First-principles data

| Crystal | Case | Method | Remark | Result |
|---|---|---|---|---|
| gaseous SO2 | name: sulfur dioxide | ωB97M-V without VV10//ωB97X-D3(BJ) | - | dipole moment 1.77 D |
| gaseous Rh(EtCp) | name: (ethylcyclopentadienyl)rhodium | ωB97M-V without VV10//ωB97X-D3(BJ) | - | dipole moment 1.47 D |
| gaseous SiH3N(C(CH3)(NCH(CH3)2))(CH(CH3)2) | - | PBE0-D3(BJ) | - | dipole moment 3.18 D; HOMO energy -6.26 eV; calculated HOMO-LUMO gap 5.91 eV; zero-point energy 710.4 kJ/mol; standard entropy at 298 K 501 J/(mol K) |
| gaseous AlMe2(AsH3) | name: (arsine)dimethylaluminium | ωB97M-V without VV10//ωB97X-D3(BJ) | - | dipole moment 2.74 D |
| gaseous CrO(OH)2Cl2 | - | ωB97X-D3(BJ) | - | dipole moment 1.48 D |
| isolated neutral Sr–Hg atom pair | sign convention: + for a positive Hg end, state: lowest found | scalar-relativistic r2SCAN | - | dipole moment (0.35 Å apart) -2.05 D; dipole moment (0.4 Å apart) -4.21 D; dipole moment (0.45 Å apart) -1.70 D; dipole moment (0.5 Å apart) 0.15 D; dipole moment (0.6 Å apart) -2.96 D; dipole moment (0.7 Å apart) -6.87 D |
| isolated neutral He–Rb atom pair | sign convention: + for a positive Rb end, state: lowest found | scalar-relativistic r2SCAN | - | dipole moment (1.3 Å apart) 1.29 D; dipole moment (1.4 Å apart) 0.64 D; dipole moment (1.5 Å apart) 0.03 D; dipole moment (1.6 Å apart) -0.51 D; dipole moment (1.8 Å apart) -1.33 D; dipole moment (2 Å apart) -1.78 D |
| gaseous GaMeCl2 | name: dichloro(methyl)gallium | ωB97M-V without VV10//ωB97X-D3(BJ) | - | dipole moment 2.82 D |
| gaseous PdCp(NH2) | name: amido(cyclopentadienyl)palladium | ωB97M-V without VV10//ωB97X-D3(BJ) | - | dipole moment 1.28 D |
| gaseous SiCl3(OCH2CF3) | - | PBE0-D3(BJ) | - | dipole moment 1.63 D; HOMO energy -9.55 eV; calculated HOMO-LUMO gap 8.90 eV; zero-point energy 142.3 kJ/mol; standard entropy at 298 K 452 J/(mol K); harmonic wavenumber of the strongest infrared band 1201 cm-1 |
| gaseous Sb(CF3)Cl2 | name: dichloro(trifluoromethyl)antimony | ωB97M-V without VV10//ωB97X-D3(BJ) | - | dipole moment 2.61 D |
| gaseous singlet NiH(SiH3)Cl2 | - | ωB97X-D3(BJ) | spin-contaminated; a species has a lower, rearranged form; a species is a high-lying singlet, not what would really form | dipole moment 1.72 D |
| gaseous GeCl3SiH2Cl | - | ωB97X-D3(BJ) | - | dipole moment 2.41 D |
| gaseous In(iBu)3 | - | PBE0-D3(BJ) | - | dipole moment 0.39 D; HOMO energy -6.34 eV; calculated HOMO-LUMO gap 5.49 eV; zero-point energy 951.1 kJ/mol; standard entropy at 298 K 609 J/(mol K); harmonic wavenumber of the strongest infrared band 3085 cm-1 |
| gaseous NHNH | - | PBE0-D3(BJ) | - | dipole moment 0.00 D; HOMO energy -7.08 eV; calculated HOMO-LUMO gap 5.53 eV; zero-point energy 75.3 kJ/mol; standard entropy at 298 K 218 J/(mol K) |
| gaseous SiH3(NH2) | - | PBE0-D3(BJ) | - | dipole moment 1.26 D; HOMO energy -7.46 eV; calculated HOMO-LUMO gap 7.09 eV; zero-point energy 131.9 kJ/mol; standard entropy at 298 K 264 J/(mol K); harmonic wavenumber of the strongest infrared band 978 cm-1 |